Calculated properties

## CaIrSn (Pnma)
r2SCAN results
ε2^inter(0.5 eV): 67
ε2^inter(0.75 eV): 45
ε2^inter(1 eV): 25
ε2^inter(1.25 eV): 17
ε2^inter(1.5 eV): 18
ε2^inter(2 eV): 17

## Ba2Pt6GaAl (R-3m)
r2SCAN results
ε2^inter(3 eV): 13
ε2^inter(5 eV): 5.4